{"compound": "Bi1 Mg4 Pt1", "space_group": "C2/c, #15", "method": "r²SCAN", "mean Bader charge (Mg) [e]": 1.44, "mean Bader charge (Pt) [e]": -3.29, "mean Bader charge (Bi) [e]": -2.47}
{"compound": "Hf1 Zn3", "space_group": "Cmcm, #63", "method": "r²SCAN", "field gradient Vzz (Hf) [×10²¹ V/m²]": -13.3, "field gradient's asymmetry (Hf)": 0.02, "quadrupole coupling size (Hf) [MHz]": 1082, "highest NQR line (Hf) [MHz]": 232}
{"compound": "La2Zn2Si", "space_group": "C2/m", "method": "r²SCAN", "volume [Å³/atom]": 24.5}
{"compound": "O6 Ru2 Sr1", "space_group": "P63/mcm, #193", "method": "r²SCAN", "gap slope with pressure [meV/GPa]": -5.7, "computed gap slope with log volume [eV]": 0.55, "computed least direct gap slope with log volume [eV]": 0.34, "log moment slope with log volume": 0.21, "hydrostatic bulk modulus [GPa]": 96.0}
{"compound": "K2NaTiF6", "space_group": "Immm", "method": "r2SCAN+U", "volume [Å³/atom]": 14.6}
{"compound": "Ge1 Mo1 O5 Sr1", "space_group": "C2/c, #15", "method": "r2SCAN+U", "mean Bader charge (Sr) [e]": 1.67, "mean Bader charge (Ge) [e]": 2.45, "mean Bader charge (Mo) [e]": 2.39, "mean Bader charge (O) [e]": -1.30}
{"compound": "Au5 Sb1 Zn1", "space_group": "P4/mmm, #123", "method": "r²SCAN", "electrons per atom (filled shells, Au 5d)": 9.7, "band centre from the Fermi level (filled shells, Au 5d) [eV]": -4.64, "electrons per atom (filled shells, Zn 3d)": 10, "band centre from the Fermi level (filled shells, Zn 3d) [eV]": -7.78, "electrons per atom (filled shells, Sb 5s)": 1.9, "band centre from the Fermi level (filled shells, Sb 5s) [eV]": -9.29}
{"compound": "Ca3Si", "space_group": "Pnma", "method": "r²SCAN", "resistivity times mean free path along worst axis [×10⁻¹⁶ Ω m²]": 435}
{"compound": "Mn12 Ta1", "space_group": "Fmm2, #42", "method": "r²SCAN", "site moments (Ta) [μB]": -0.20}
{"compound": "LaPu2I6", "space_group": "C2/m", "method": "r2SCAN+rVV10", "site moments (La) [μB]": -0.08, "site moments (Pu) [μB]": 5.46}
{"compound": "CaEr2S4", "space_group": "Pnma", "method": "r²SCAN", "remark": "4f levels left out", "energy above hull [meV/atom]": 0.0, "density [g/cm³]": 5.16, "measured": "density 5.18 g/cm³ (orthorhombic)"}
{"compound": "Cs2LiScI6", "space_group": "P-3m1", "method": "HSE06", "computed least direct gap [eV]": 3.27, "computed band gap with spin-orbit coupling [eV]": 3.14, "computed least direct gap with spin-orbit coupling [eV]": 3.14}